{"compound": "reaction CH3OH* → CH3* + OH* on Mo(110) precovered with 1.1 PhMe per nm²", "system": "lateral cell area: 1.75 nm²", "method": "r2SCAN+rVV10//rev-vdW-DF2", "remark": "the same calculation in rev-vdW-DF2 missed its lab check on clean surfaces' barriers", "activation barrier relative to the adsorbed reactant [eV]": 0.90, "Ea of the reverse step, with the products adsorbed apart as the reference [eV]": 3.09}